DFT results

Formula; Symmetry; Case; Theory; Result
ordered Hf₀.₅Ti₀.₅N; P4/mmm; at the lattice parameters of HfZrN₂; WC+SOC; "density of states within about 0.2 eV of the Fermi level 0.447 states/eV per atom; mean Fermi velocity 6.890 10⁵ m/s"
MnFeCo₂; Imm2; biaxially strained by +1.2% in the (001) plane; DFT-PBEsol; "density of states within about 0.2 eV of the Fermi level 0.935 states/eV per atom; mean Fermi velocity 2.883 10⁵ m/s; spin polarisation near the Fermi level 10.03 %; largest spin moment on one atom 2.789 μB; mean in-plane stress, positive in tension 4.531 GPa"